DFT results

Zr4IrPt7Ag4 [Immm], middle pair; r2SCAN+SOC; N(E) within ~0.4 eV of E_F: 0.367 states/eV per atom